DFT results

monoclinic Sm2K3SbTe6 [C2/m]
functional: r2SCAN+rVV10
me* (4° from c*): 0.89 mₑ
electron effective mass along a direction 4° from [100]: 1.5 mₑ
b-axis electron effective mass: 2.6 mₑ

triclinic C10H4F4O2 [P-1]
functional: r2SCAN+rVV10
me* at 18° from [11−1]: 1.1 mₑ
me* at 16° from [111]: 2.9 mₑ
electron effective mass along a direction 16° from [100]: 3.0 mₑ

Li2BaAsP [I4mm]
functional: DFT (r2SCAN)
effective mass of conduction electrons within the a–b plane: 0.91 mₑ
electron m* (∥ c): 0.23 mₑ

hexagonal vanadium selenide VSe2 [P-6m2]
functional: r2SCAN+rVV10
effective mass of conduction electrons within the a–b plane: 0.86 mₑ